DFT results

Calculations on S on As's site next to Sn on Ga's site in zinc-blende GaAs (F-43m) (charge 0, atom: As with 3 Ga at 2.42 to 2.44 Å and 1 Sn at 2.68 Å, 2.7 Å from the defect) with PBEsol ΔSCF on r2SCAN geometries (remark: such values missed their lab check; one k-point can split like atoms by about 0.3 eV) yield an As 3d core-level binding energy shift from the defect-free crystal of -0.19 eV.
With r2SCAN-D4//rev-vdW-DF2, we obtain for gaseous Mg2(thd)2(dmamp)2 in the saturated vapor over solid Mg2(thd)2(dmamp)2 (molecular crystal, space group P-1, 1 formula unit per primitive cell) (remark: the same calculation in rev-vdW-DF2 missed its lab check on differences between like compounds; melting and decomposition are ignored; this method overstates metal-organics' vapor pressures, on average over tenfold; a very soft mode may overstate the entropy and pressure) a gas-phase mole fraction at the 1 Torr saturation temperature of 1.
Calculations on a Mgᵢ center in cubic BN (neutral point defects, number density 1·10²⁰ cm⁻³) with HSE06 (partly with r2SCAN force constants) + T-matrix and Boltzmann transport (remark: the same calculation in r2SCAN missed its lab check; from a small supercell, whose images affect the defect strongly) yield a mean defect scattering rate of 3 THz phonons of 1.5 ns⁻¹, a mean defect scattering rate of 4 THz phonons of 6.1 ns⁻¹, a mean defect scattering rate of 6 THz phonons of 100 ns⁻¹, a mean defect scattering rate of 8 THz phonons of 350 ns⁻¹, a mean defect scattering rate of 12 THz phonons of 200 ns⁻¹ and a mean defect scattering rate of 16 THz phonons of 230 ns⁻¹.
Calculations on cadmium diffusion by exchange with a vacancy in TiB₂ (P6/mmm) (substituting for Ti, as a complex with a vacant Ti site) with RPBE on r2SCAN geometries (remark: not checked against measurements; may not be converged with the cell's size) yield a vacancy–solute binding energy, positive for attraction of 0.09 eV.
Calculations on interstitial H in amorphous In-Ga-Sn oxide (In:Ga:Sn = 4:1:1) (155-atom sample no. 6) with DFT (r2SCAN) (remark: a learned potential made the glass; not checked against measurements) yield an average site energy over all O sites, referenced to the lowest-energy configuration found, q = +1 of 1.04 eV and a standard deviation of the energy distribution over all O sites, +1 charge state of 0.48 eV.
Calculations on Mg_Al-Hᵢ in AlN (Q = +1, S = 1/2, point group ~Cs) with PBEsol on HSE06 geometries yield a net spin magnetization summed over all Al sites of 0.02 electrons, a net spin magnetization summed over all H sites of 0.00 electrons, a net spin magnetization summed over all Mg sites of 0.02 electrons and a net spin magnetization summed over all N sites of 0.96 electrons.
Calculations on Zn_Si-Fᵢ in Si (net magnetization 1 μB (q = 0), 0 μB (q = -1)) with HISS (remark: such barriers missed their lab check, and real ones can be far lower) yield an electron capture barrier from Marcus theory (initial charge state 0) of 0.36 eV and an activation barrier for capture of a hole at charge -1, Marcus model of 0.15 eV.
With DFT (r2SCAN), we obtain for a Zn atom (bonded to 5 O; 3.62 Å from the defect) at an O vacancy holding two H (charge +2; as one H on metal and a hydroxyl; the missing O was bonded to 2 Ga and 2 Zn; nearest metals Zn at 1.5 Å, Ga at 1.9 Å, Zn at 2.2 Å, Ga at 2.3 Å and Ga at 3.3 Å) in amorphous phase of In-Ga-Zn-O with 1:3:2 cation stoichiometry (remark: such values missed their lab check; a learned potential made the glass) a ⁶⁷Zn quadrupole coupling constant (C_Q) of -13.1 MHz and a quadrupolar asymmetry of 0.88.
Calculations on the reaction Si-N-H* + Ti(NMe2)4 → Si-N-Ti(NMe2)3* + HNMe2 (next cycle's ligand exchange; following N-H* + SiCl4 → N-SiCl3* + HCl and then N-SiCl3* + NH3 → N-SiCl2(NH2)* + HCl and then N-SiCl2(NH2)* + NH3 → N-SiCl(NH2)2* + HCl and then N-SiCl(NH2)2* + NH3 → N-Si(NH2)3* + HCl; the grafted Si is bonded to one NH of the surface) on β-Si₃N₄(0001) (NH₂: 6.0/nm², NH: 6.0/nm²) (1.50 nm² supercell) with rev-vdW-DF2//r2SCAN+rVV10 (remark: not checked against measurements; includes a rearrangement after desorption) yield an energy of desorption of the volatile reaction product of -0.19 eV.
Calculations on vacancy-mediated fluorine diffusion on the oxygen sublattice in monoclinic ZrO₂ (P2₁/c) (path: the lowest for long-range travel within one plane, charge +1) with DD-r2SCAN (remark: a rival form or path lies close; not checked against measurements) yield a lowest eigenvalue of the saddle-point elastic dipole tensor relative to the orientation-averaged ground state (positive for lattice expansion) of -6.9 eV, a ΔP2 (ΔP1 ≤ ΔP2 ≤ ΔP3), principal values of the saddle-point elastic dipole minus the orientation-averaged ground-state dipole, positive = expansive of -0.7 eV and a largest principal value of the saddle-point elastic dipole tensor relative to the orientationally averaged ground-state dipole tensor (positive for lattice expansion) of 4.6 eV.
Calculations on one O atom captured by the Mo monovacancy in MoSi₂ (I4/mmm) (vacancy creation plus O insertion beside 3 Si, H₂O dissociating to supply O and give off H₂, removed Mo at the pure element's chemical potential) with PBEsol on rescaled r2SCAN geometries (remark: not checked against measurements; vacancy energies converge slowly with the cell's size in this crystal) yield a dissolution energy neglecting zero-point vibrations of 4.32 eV and a heat of solution with the ZPE correction calculated in r2SCAN of 4.10 eV.
With rev-vdW-DF2, we obtain for SiHCl₃ on the Si-terminated PtSi(011) surface (axes b < a < c) with a precoverage of 5.1 F per nm² (surface cell area 1.58 nm²) a q_ads (Bader) of 0.03 e, a change in surface work function after adsorption of -0.20 eV and a harmonic ν_max of the adsorbate of 2245 cm-1.
Calculations on the etch step *Zn + *OH + HF(g) → *Zn-F + H2O(g) (HF turning OH into H2O, with its F going to Zn) on amorphous InGaZnO₄ with a surface OH concentration of 6.9 × 10¹⁴ cm⁻² (1.16 nm² surface cell) with RPBE//r2SCAN+rVV10 (remark: not checked against measurements; one patch of a glass that a learned potential made; the surface is metastable, as it has a lower form) yield a ΔE_ads before reaction (negative if bound) of -0.66 eV, an energy change of reaction, separated reactants to products after desorption of 0.29 eV, an overall reaction energy at the most favorable site found, separated reactants to separated products of -0.34 eV and an E(adsorbed products) − E(separated reactants) of -0.65 eV.
Calculations on the elementary reaction *Al(acac)I2 → *Al(acac)I + *I over Al/Ir-terminated IrAl(110) (acac: acetylacetonate) with RPBE//rev-vdW-DF2 yield a forward barrier Ea,fwd, referenced to the adsorbed reactant of 0.12 eV and an ETS relative to the gas-phase reactant of 0.11 eV.
With DFT (r2SCAN), we obtain for Ag substituting for Co at the coincidence interface of Si-terminated CoSi₂(111) with β-Si₃N₄(0001) (one solute atom per 0.49 nm², with Si₃N₄ strained -1.2% and -1.2% to fit a 4:1 surface-cell match at 0° rotation) (remark: not checked against measurements; an idealized interface, with no sites tried inside the Si3N4; depends on the coverage, as the cell is narrow; the fracture surfaces are metastable) a free-surface segregation energy (substitutional, bulk CoSi₂ reference, solute on the CoSi₂ fracture face, negative = binding) of -1.44 eV.
With RPBE, we obtain for Cr migration in bulk Cu (remark: the same calculation in r2SCAN missed its lab check) a Cr–V pair migration energy (Cu sites) of 0.63 eV.